Sb2Se3 (Fdd2)
functional: r²SCAN+rVV10
density: 5.61 g/cm³
observed: Sb2Se3 (Pnma): density 5.81 g/cm³ (300 K)